* Br2 Cl1 Cs3 I3 K3 (Cm): PET-OMAD-S (machine-learned potential) Hill-averaged shear modulus G_H 5.54 GPa, Young's modulus (Voigt–Reuss–Hill average) 14.39 GPa, maximum zone-centre vibrational frequency of the computational cell 109.9 cm^-1, mixing energy relative to CsKBrI and CsKClI in the R3m structure 0.856 meV/atom, Voigt-Reuss-Hill Poisson ratio ν_VRH 0.298, longitudinal wave speed c_L in a polycrystal 2.354 km/s
* MoCu2Ni (P4/mmm): MACE-MPA-0 (machine-learned potential) (remark: doubtful: it relaxed to a cell whose proportions differ from the given one's by over 8%) Hill-averaged shear modulus G_H 37.67 GPa, Young's modulus (Voigt–Reuss–Hill average) 104.6 GPa, elastic stiffness coefficient c11 192.8 GPa, elastic stiffness coefficient c12 171.5 GPa, elastic stiffness coefficient c13 131.1 GPa, elastic stiffness coefficient c33 172.0 GPa